r2SCAN gives KCOF3 (P2_1/c) an electron density of states mass of 0.60 m_e, an effective density of conduction states at 300 K of 1.2e+19 per cm³, a distance to the next conduction band of 1.82 eV, a hole density of states mass of 38 m_e, an effective density of valence states at 300 K of 5.9e+21 per cm³ and a distance to the next valence band of 0.00 eV.
r²SCAN+U predicts that CuMnAu2O6 (C2/c) has an electron density of states mass of 2.9 m_e, an effective density of conduction states at 300 K of 1.2e+20 per cm³, a distance to the next conduction band of its spin of 0.06 eV, a hole mass of 5.2 m_e, a hole density of states mass of 5.5 m_e and an effective density of valence states at 300 K of 3.2e+20 per cm³.
r²SCAN+U gives Na2Mn3O7 (P-1) an electron density of states mass of 3.9 m_e, an effective density of conduction states at 300 K of 1.9e+20 per cm³, a distance to the next conduction band of its spin of 0.03 eV, a distance to the conduction bottom of the other spin of 0.48 eV, a hole mass of 16 m_e and a hole density of states mass of 11 m_e.
r2SCAN predicts that GdHSe (P-6m2) has an electron density of states mass of 0.45 m_e, an effective density of conduction states at 300 K of 7.5e+18 per cm³, a distance to the next conduction band of its spin of 0.41 eV, a hole mass of 0.32 m_e, a hole density of states mass of 0.40 m_e and an effective density of valence states at 300 K of 6.4e+18 per cm³.
r2SCAN gives GaVMo3S8 (R3m) an electron density of states mass of 9.5 m_e, an effective density of conduction states at 300 K of 7.3e+20 per cm³, a distance to the next conduction band of its spin of 0.00 eV, a distance to the conduction bottom of the other spin of 0.62 eV, a hole mass of 3.1 m_e and a hole density of states mass of 6.3 m_e.
r²SCAN+rVV10 predicts that Sr2TeI2 (P-3m1) has an electron density of states mass of 1.3 m_e, an effective density of conduction states at 300 K of 3.6e+19 per cm³, a distance to the next conduction band of 1.54 eV, a hole mass of 1.4 m_e, a hole density of states mass of 2.7 m_e and an effective density of valence states at 300 K of 1.1e+20 per cm³.
r²SCAN+U gives KMnHP3O10 (C2/c) an electron density of states mass of 1.7 m_e, an effective density of conduction states at 300 K of 5.7e+19 per cm³, a distance to the next conduction band of its spin of 0.99 eV, a hole mass of 4.5 m_e, a hole density of states mass of 4.1 m_e and an effective density of valence states at 300 K of 2.1e+20 per cm³.
r²SCAN+rVV10 predicts that TbYGeBr2 (P3m1) has an electron density of states mass of 1.1 m_e, an effective density of conduction states at 300 K of 2.8e+19 per cm³, a distance to the next conduction band of 2.43 eV, a hole mass of 1.1 m_e, a hole density of states mass of 2.4 m_e and an effective density of valence states at 300 K of 9.4e+19 per cm³.